| Formula | Space group | Method | Width of the photon-energy interval showing hyperbolic behaviour [eV] | C* | CIE 1976 lightness (L*) | red–green coordinate a* | b* | Lowest principal plasma energy [eV] |
|---|---|---|---|---|---|---|---|---|
| Zr4Al2S | C2/m | r²SCAN+rVV10 | 0.00 | 2 | 75 | 1 | 2 | 2.85 |
| Ta2B | I4/mcm | DFT (r2SCAN) | 0.00 | 2 | 76 | 1 | -1 | 3.71 |